With DFT-LDA, we obtain for L10 TiAl a density of states within about 0.2 eV of the Fermi level of 0.922 states/eV per atom and a mean Fermi velocity of 3.627 10⁵ m/s.

With DFT (PBEsol), we obtain for CoB in I4_1/amd, tetragonal (-0.5% (001) biaxial strain) (remark: doubtful: the average over energy may be far from the value at the Fermi level itself, and can even change the other way) a density of states within about 0.2 eV of the Fermi level of 0.709 states/eV per atom.

With DFT (PBEsol), we obtain for FePt2Ga in I4/mmm (+2% uniaxial strain along [001], other dimensions held) a density of states within about 0.2 eV of the Fermi level of 0.782 states/eV per atom, a mean Fermi velocity of 3.117 10⁵ m/s, a spin polarisation near the Fermi level of -66.56 %, a largest spin moment on one atom of 2.931 μB, a magnetocrystalline anisotropy (positive for an easy axis) of -0.616 meV/atom and a magnetocrystalline anisotropy per volume (positive for an easy axis) of -6.946 MJ/m³.

Calculations on a two-dimensional structure of ordered NbS1.5Te0.5 (uniaxial ε = -1.6% along the shortest lattice translation) with DFT (PBEsol) yield a density of states within about 0.2 eV of the Fermi level of 0.762 states/eV per atom, an energy relative to the unstrained cell of 2.112 meV/atom and a uniaxial stress, positive in tension of -1.274 N/m.

Calculations on Eu6Pt2Au in P-31m with DFT (PBEsol) yield a density of states within about 0.2 eV of the Fermi level of 4.483 states/eV per atom, a spin polarisation near the Fermi level of 90.04 % and a largest spin moment on one atom of 6.567 μB.

Calculations on HfPd6Sn in P4/mmm with vdW-DF2 yield a density of states within about 0.2 eV of the Fermi level of 0.185 states/eV per atom.

With DFT (PBEsol), we obtain for NaRuFeP2 in I-4m2, tetragonal a density of states within about 0.2 eV of the Fermi level of 0.610 states/eV per atom.

Calculations on ZrVCu2Ga4 in P4mm, tetragonal with HSE06 hybrid DFT yield a density of states within about 0.2 eV of the Fermi level of 0.385 states/eV per atom.

Calculations on TiCoNi2 in P4/mmm, tetragonal with mBEEF yield a density of states within about 0.2 eV of the Fermi level of 0.407 states/eV per atom, a mean Fermi velocity of 2.366 10⁵ m/s, a spin polarisation near the Fermi level of -86.98 % and a largest spin moment on one atom of 0.930 μB.

Calculations on Ta3Mo2Rh in P4/mmm, tetragonal with DFT (PBEsol) yield a density of states within about 0.2 eV of the Fermi level of 0.658 states/eV per atom.

Calculations on FePt3Ni2 in Cmmm, orthorhombic with DFT (PBEsol) yield a density of states within about 0.2 eV of the Fermi level of 0.931 states/eV per atom, a spin polarisation near the Fermi level of -44.79 %, a shear modulus (Hill average) of 108.4 GPa, a Young's modulus (Hill average) of 283.6 GPa, a largest spin moment on one atom of 3.102 μB and a Poisson's ratio (Hill average) of 0.308.

With HSEsol, we obtain for Ca2Co3Ag in R-3m, rhombohedral a density of states within about 0.2 eV of the Fermi level of 0.221 states/eV per atom, a spin polarisation near the Fermi level of 29.93 % and a largest spin moment on one atom of 1.909 μB.

Calculations on D022 NbAl3 (+2% (110) biaxial strain) with v2-sregTM yield a density of states within about 0.2 eV of the Fermi level of 0.167 states/eV per atom and a mean Fermi velocity of 2.819 10⁵ m/s.

Calculations on YGeTeO6 in P312 with DFT (PBEsol) (remark: doubtful: the average over energy may be far from the value at the Fermi level itself, and can even change the other way) yield a density of states within about 0.2 eV of the Fermi level of 0.482 states/eV per atom.

Calculations on HfMoWN3 in Imm2 with rev-vdW-DF2 yield a density of states within about 0.2 eV of the Fermi level of 0.539 states/eV per atom.

Calculations on Zr2O in P-3m1, trigonal (fixed Ti2O cell) with r2SCAN meta-GGA yield a density of states within about 0.2 eV of the Fermi level of 0.427 states/eV per atom and a mean Fermi velocity of 4.278 10⁵ m/s.

Calculations on Nb2Co3Al in P4/mmm, tetragonal (+3% (110) biaxial strain) with optB86b-vdW yield a density of states within about 0.2 eV of the Fermi level of 0.900 states/eV per atom.

Calculations on Ta5Rh in C2/m, monoclinic with DFT (PBEsol) yield a density of states within about 0.2 eV of the Fermi level of 0.574 states/eV per atom.

Calculations on monoclinic NbTe2 in C2/m, monoclinic with DFT-LDA yield a density of states within about 0.2 eV of the Fermi level of 0.424 states/eV per atom.

Calculations on MnB4 in Immm with DFT (PBEsol) yield a density of states within about 0.2 eV of the Fermi level of 0.155 states/eV per atom, a spin polarisation near the Fermi level of -13.96 % and a largest spin moment on one atom of 0.537 μB.

With WC, we obtain for TaRh in Pm-3m, cubic (fixed ScRh cell) a density of states within about 0.2 eV of the Fermi level of 1.465 states/eV per atom and a mean Fermi velocity of 4.213 10⁵ m/s.

With r2SCAN+D3(BJ)-ATM, we obtain for Bi2SbGaTe6 in R3m, rhombohedral a density of states within about 0.2 eV of the Fermi level of 0.091 states/eV per atom.

With v2-sregTM, we obtain for Co2PtAl3 in P3m1, trigonal a density of states within about 0.2 eV of the Fermi level of 0.728 states/eV per atom, a spin polarisation near the Fermi level of -45.61 % and a largest spin moment on one atom of 1.932 μB.

Calculations on AlIn2N2P in P3m1, trigonal (strained +2.25% in shear between [11-20] and [1-100]) with r2SCAN meta-GGA yield a density of states within about 0.2 eV of the Fermi level of 0.091 states/eV per atom, an energy relative to the unstrained cell of 1.187 meV/atom and a shear stress of 1.012 GPa.